DFT results

compound, symmetry, system, functional, remark, result
cubic Sr6Al2O, Fm-3m, -, MACE-MPA-0 (machine-learned potential), -, lowest zone-centre optic mode frequency (negative when imaginary) -28.45 cm⁻¹
FeCoZn, P63/mmc, -, PET-OMat-S (machine-learned potential), -, lowest zone-centre optic mode frequency (negative when imaginary) -110.7 cm⁻¹
monoclinic Cs2CaCu2S4, C2/m, -, PET-OMAD-S (machine-learned potential), -, lowest zone-centre optic mode frequency (negative when imaginary) 44.21 cm⁻¹
tetragonal Ti2WFe3, P4/mmm, -, MACE-MPA-0 (machine-learned potential), -, lowest zone-centre optic mode frequency (negative when imaginary) 96.19 cm⁻¹
monoclinic Fe3Au5CoNi, Pm, -, PET-OMat-S (machine-learned potential), -, lowest zone-centre optic mode frequency (negative when imaginary) 63.91 cm⁻¹
tetragonal V7Zn, I4/mmm, -, HSE06 hybrid DFT, -, lowest zone-centre optic mode frequency (negative when imaginary) 91.64 cm⁻¹
tetragonal Al8Ge, I4/mmm, -, PET-MAD-S 1.6 (machine-learned potential), -, lowest zone-centre optic mode frequency (negative when imaginary) 78.42 cm⁻¹
CdSr2MnO5, Immm, -, SevenNet-0 (machine-learned potential), not the ground state, lowest zone-centre optic mode frequency (negative when imaginary) -102.3 cm⁻¹
orthorhombic Rb2LiAgBr2Cl2, Pmm2, -, PET-OMat-S (machine-learned potential), -, lowest zone-centre optic mode frequency (negative when imaginary) 29.59 cm⁻¹
tetragonal CO2, P42/mnm, at 2 GPa, rVV10, -, lowest zone-centre optic mode frequency (negative when imaginary) 127.2 cm⁻¹
monoclinic MnIr2, C2/m, -, MACE-MPA-0 (machine-learned potential), not the ground state, lowest zone-centre optic mode frequency (negative when imaginary) 84.57 cm⁻¹
C6H5ClN2, P-1, -, r²SCAN+D3(BJ), -, lowest zone-centre optic mode frequency (negative when imaginary) 42.79 cm⁻¹
CuMnZrS4, Imma, -, PET-OMat-S (machine-learned potential), -, lowest zone-centre optic mode frequency (negative when imaginary) 50.06 cm⁻¹
AgCuAuSn, Pmmm, -, PET-OMat-S (machine-learned potential), -, lowest zone-centre optic mode frequency (negative when imaginary) 40.39 cm⁻¹
monoclinic Rb2ScSbS4, P2/m, -, GGA-PBEsol, -, lowest zone-centre optic mode frequency (negative when imaginary) 60.23 cm⁻¹; average high-frequency dielectric constant 7.379; zero-frequency electronic refractive index (directional average) 2.716
CaLa2ZrO6, R3, -, MACE-MPA-0+D3(BJ) (machine-learned potential), -, lowest zone-centre optic mode frequency (negative when imaginary) 111.6 cm⁻¹
trigonal Al3B3P4As2, P3m1, -, HSE06 hybrid DFT, -, lowest zone-centre optic mode frequency (negative when imaginary) 61.68 cm⁻¹
trigonal Ti4TaCrSi4, P3m1, -, PET-OMat-S (machine-learned potential), -, lowest zone-centre optic mode frequency (negative when imaginary) -79.00 cm⁻¹
frohbergite (FeTe2), -, -, r2SCAN meta-GGA, -, lowest zone-centre optic mode frequency (negative when imaginary) 116.4 cm⁻¹
triclinic C12H4I4O2S4, P-1, at 1.5 GPa, rVV10, -, lowest zone-centre optic mode frequency (negative when imaginary) 43.30 cm⁻¹
CaMnAlIn2, P4/mmm, -, GGA-PBEsol, not the ground state; doubtful, lowest zone-centre optic mode frequency (negative when imaginary) 44.86 cm⁻¹
cubic Ba2GaTaO6, Fm-3m, -, SevenNet-l3i5 (machine-learned potential), -, lowest zone-centre optic mode frequency (negative when imaginary) 121.8 cm⁻¹
triclinic Li2InGaSSe3, P1, -, PET-OMat-S (machine-learned potential), -, lowest zone-centre optic mode frequency (negative when imaginary) 71.07 cm⁻¹
tetragonal FeAl4, I4/m, -, PET-OMat-S (machine-learned potential), -, lowest zone-centre optic mode frequency (negative when imaginary) 188.3 cm⁻¹
C16H6N4O4, P21, at 4.5 GPa, rVV10, doubtful: the cell isn't fully relaxed, lowest zone-centre optic mode frequency (negative when imaginary) 43.12 cm⁻¹
tetragonal Fe2WCSn, P4/mmm, -, HSE06 hybrid DFT, -, lowest zone-centre optic mode frequency (negative when imaginary) 122.2 cm⁻¹
hexagonal BaAu5, P6/mmm, -, r2SCAN meta-GGA, -, lowest zone-centre optic mode frequency (negative when imaginary) 26.87 cm⁻¹
tetragonal ordered ZnS0.2Te0.8, I-4, -, SevenNet-0 (machine-learned potential), -, lowest zone-centre optic mode frequency (negative when imaginary) 52.44 cm⁻¹
tetragonal Co5WSi4, P4/mmm, -, PET-OMat-S (machine-learned potential), -, lowest zone-centre optic mode frequency (negative when imaginary) 67.11 cm⁻¹
trigonal AgGaO2, P3m1, -, MACE-MPA-0 (machine-learned potential), -, lowest zone-centre optic mode frequency (negative when imaginary) -35.96 cm⁻¹
monoclinic C22H8NiO6S12, P21/c, at 1.5 GPa, MACE-MPA-0+D3(BJ) (machine-learned potential), -, lowest zone-centre optic mode frequency (negative when imaginary) 10.86 cm⁻¹
K2Te5, C2/m, -, MACE-MPA-0 (machine-learned potential), -, lowest zone-centre optic mode frequency (negative when imaginary) 28.35 cm⁻¹